Mn2Au3 [I4/mmm] by r2SCAN -> E_f -0.33 eV per atom
ordered Sn2Sb0.5As2.5 [I4/mmm, tetragonal] by r2SCAN -> Fermi-level DOS including spin-orbit effects 0.35 per eV per atom
Sr3GaIrO7 [Cm, monoclinic] by r2SCAN -> Fermi-level density of states 0.28 per eV per atom
RaMn(PO4)F2 [P2_1/c, monoclinic] by r²SCAN+U -> mean atomic volume 13.7 Å³/atom
CoNi2Pd [R3m, rhombohedral] by r2SCAN -> electric field gradient Vzz at Co 0.31 ×10²¹ V/m², quadrupole asymmetry parameter for cobalt 0.00, unsigned quadrupole coupling constant (QCC) of Co 3.13 MHz, highest pure quadrupole resonance frequency of cobalt 0.671 MHz, electric field gradient Vzz at Pd 1.24 ×10²¹ V/m², quadrupole asymmetry parameter for palladium 0.00
RbNaMoF6 [P-31c] by r²SCAN+U -> E_f -2.94 eV per atom
ZrP2S8 [P-4n2] by r²SCAN+rVV10 -> VB1–VB2 splitting 0.00 eV
BaPt2GeSi [P4/nmm, tetragonal] by r2SCAN -> average Bader charge of Ba 1.28 e, average Bader charge of Pt -1.12 e, average Bader charge of Ge 0.25 e, average Bader charge of Si 0.71 e
Pb4Hf2Sb2O13 [Imm2, orthorhombic] by r2SCAN -> hole mass parallel to the c-axis 1.1 m0, hole effective mass along the b axis 1.6 m0, m*h,a 1.6 m0
Sc3AsTe3 [P6_3/m, hexagonal] by r²SCAN+rVV10 -> average Bader charge of Sc 1.67 e, average Bader charge of As -1.68 e, average Bader charge of Te -1.11 e
C17H19IrOS [P-1, triclinic] by r²SCAN+rVV10 -> Ir 5d orbital occupancy per atom 7.5, band center ε_5d − E_VBM of occupied Ir states -2.42 eV, H 1s orbital occupancy per atom 0.7, band center ε_1s − E_VBM of occupied H states -5.96 eV, C 2p orbital occupancy per atom 2.9, band center ε_2p − E_VBM of occupied C states -5.59 eV
Ba6Sb2AsN [P2_1/c, monoclinic], 121Sb Mössbauer spectroscopy by r²SCAN+rVV10 -> δ(Sb) relative to InSb 0.98 mm/s, electric quadrupole interaction parameter eQV_zz for antimony 1.83 mm/s, electric field gradient Vzz at Sb -4.18 ×10²¹ V/m², quadrupole asymmetry parameter for antimony 0.68